Computed values

gas-phase ion-pair formation e⁻ + iPr-fmd → (CH3)2CHNCNCH(CH3)2⁺ + H⁻ + e⁻, parent molecule: the neutral radical of the N,N'-diisopropylformamidinato ligand by ωB97M-V//ωB97X-D3(BJ) (remark: not checked against measurements) -> reaction threshold energy from thermochemistry at 0 K 9.01 eV